First-principles data

HSE06 predicts that iodine replacing tellurium in hexagonal Sc10Sb3Te3 (P-62m) (1 in 6) has a density of states within about 0.4 eV of the Fermi level of 0.582 states/eV per atom.